Simulation summary

Within transition-state theory on optB88-vdW//r2SCAN+rVV10, the reaction MoCl5 → MoCl4* + Cl* on wz-CoO(0001) with 5.7 bridging OH nm⁻², as a model of the native oxide on cobalt (supercell area 1.40 nm², p<sub>gas</sub> = 10 Pa) (remark: r2SCAN+rVV10 missed its lab check on sticking probabilities; a higher saddle may lie on the way; a lower path may exist; its electronic state is in doubt; other bonds change too; this method nearly closes the oxide's gap) is found to have a log10 of the reverse rate constant in s⁻¹ (250 °C) of 11.1.
An O atom (bonded to 3 In and 1 Zn at 2.05 to 2.22 Å) in InGaZnO<sub>4</sub> quenched into the amorphous state at 270 K ps⁻¹ (defect-free quenched configuration #4) was studied in LAK on r2SCAN geometries (remark: such values missed their lab check; a learned potential made the glass), where its quadrupole coupling C_Q of ¹⁷O equals 1.53 MHz.
Within rev-vdW-DF2, the reaction Ti(C2H5)I3* → TiI3* + C2H5* on Al-terminated γ-TiAl(110) (remark: this method puts whole depositions too far uphill) is found to have a reaction energy (each species adsorbed separately) of 0.14 eV.
an N vacancy near the interface of pseudomorphic Al0.25Ga0.75N on GaN(0001) (1.0 Å into the Al0.25Ga0.75N from interface 1, the Ga face, (0001), of GaN against Al0.25Ga0.75N, total charge +2, reaction: H in the N vacancy → the vacancy + H on a nearby anion) was studied in HSE06 + transition-state theory with a kT/h prefactor (remark: one path at one site in one model; not checked against measurements), where its log10 of the zero-point-corrected forward rate per second (at 125 °C) equals -17.4 and its log10 of the zero-point-corrected forward rate per second (at 400 °C) equals -4.8.
Zr-Si divacancy in ZrSi (Cmcm) was studied in PBEsol (remark: the same calculation in r2SCAN missed its lab check on diffusion in compounds; a lower path may exist), where its migration barrier (along b) equals 2.90 eV and its activation energy of diffusion, formation plus migration (along b, stoichiometric crystal at 300 °C) equals 7.17 eV.
Within HSE06-D3(BJ)//r2SCAN+rVV10, the etch step (*N)3Si(NH2) + HF(g) + H2O(g) → (*N)2SiF(NH2) + *NH + H2O(g) (HF breaking the Si-N back bond, with H2O as the proton's relay) on amorphous Si3N4 with 4.3 NH2 and 4.3 NH per nm² (at the Si that starts bonded to N at 1.72, N at 1.75, N at 1.77 and N at 1.77 Å, whose 1.77 Å bond breaks, 1.16 nm² cell) (remark: not checked against measurements; its edge-sharing tetrahedra may be unusually reactive; one patch of a glass that a learned potential made; one site of one small amorphous model; the surface is metastable, as it has a lower form) is found to have a reaction energy (from the separated reactants to the separated products) of -1.05 eV, a reaction energy (from the separated reactants to the adsorbed products, before desorption) of -1.47 eV and a desorption energy of the gaseous product of 0.42 eV.
Ta hopping between interstitial positions in CoSi<sub>2</sub> (Fm-3m) was studied in RPBE on r2SCAN geometries (remark: not checked against measurements), where its migration barrier (in all three dimensions) equals 2.80 eV and its solution energy at the highest saddle (against bulk Ta) equals 3.04 eV.
the gas-phase dissociation AsCl2(NHMe) → AsCl(NHMe) + Cl was studied in B2GP-PLYP-D3(BJ)//ωB97X-D3(BJ) (remark: not checked against measurements), where its bond dissociation energy at 0 K equals 3.29 eV.